- CaF2-type nickel disilicide, Ru on the Si site (Ru$_{\mathrm{Si}}$), 1 in 16: HSE06 hybrid DFT electronic density of states near the Fermi level (within about 0.4 eV) 0.273 states/eV per atom
- rhombohedral LaCuO$_3$, Ba on the La site (Ba$_{\mathrm{La}}$), 1 in 8: HSE06 hybrid DFT electronic density of states near the Fermi level (within about 0.4 eV) 0.156 states/eV per atom